Formula & Case & Method & Remark & Result \\
\hline
underdense amorphous InGaZnO$_{4}$ of density 5.24 g/cm³ & O atom (bonded to 1 In and 2 Zn at 1.94 to 2.06 Å), defect-free, quenched sample 4 & HSE06 on r2SCAN geometries & such values missed their lab check; a learned potential made the glass & electric quadrupole coupling constant C_Q of the O-17 nucleus 5.53 MHz \\
amorphous SiO2 with 4.1 OH per nm² & C atom (in C2H6Al; bonded to 3 H and Al; one of 2 alike) of reacted AlHMe2 (split into C2H6Al (on O) and H (on Si)), coverage 0.69 per nm² & HSE06 ΔSCF on r2SCAN+rVV10 geometries & its lab check passed, but had no case like this; one small patch, and a learned potential made the glass; the surface is metastable, as it has a lower form; other products may be lower & C 1s binding energy (referenced to the vacuum level of the adsorbate-free surface, calibrated to one measured line) 288.84 eV \\